| Formula | Case | Method | Remark | Electronic adsorption energy ΔE_ads, exothermic negative [eV] |
|---|---|---|---|---|
| α-cristobalite SiO₂(101) (4.9 single silanols per nm²) with adsorbed C₂H₅ | 0.61 intact molecules per nm² | RPBE-D3//r2SCAN+rVV10 | the same calculation in r2SCAN+rVV10 missed its lab check | -0.36 |